cubic diamond (carbon), substitutional In impurity, q = +1, S = 1, approx. C3v by DD-PBE0 on HSE06 geometries → net unpaired spin on all carbon atoms combined 1.85 electrons, net unpaired spin on all indium atoms combined 0.15 electrons
4H-SiC (space group P63mc), interstitial Si, 4H polytype, charge +1, spin 1/2, about C1 symmetry by r2SCAN on HSE06 geometries (remark: this charge is never the stable one; probably depends on the cell's size; sensitive to the k-mesh) → net unpaired spin on all carbon atoms combined 0.26 electrons, net unpaired spin on all silicon atoms combined 0.74 electrons
alpha-quartz silica, pair made of a C-for-Si substitution and a S-for-O substitution, spin-1/2 center with charge -1 and roughly C1 symmetry by HSE (remark: a lower, rearranged state exists) → net unpaired spin on all carbon atoms combined 0.65 electrons, net unpaired spin on all oxygen atoms combined 0.31 electrons, net unpaired spin on all sulfur atoms combined 0.00 electrons, net unpaired spin on all silicon atoms combined 0.03 electrons
beta-silicon nitride, pair made of a C-for-Si substitution and a Hf-for-Si substitution, q = -1, S = 1/2, approximate Cs symmetry by r2SCAN on HSE06 geometries → net unpaired spin on all carbon atoms combined 0.63 electrons, net unpaired spin on all hafnium atoms combined 0.04 electrons, net unpaired spin on all nitrogen atoms combined 0.21 electrons, net unpaired spin on all silicon atoms combined 0.12 electrons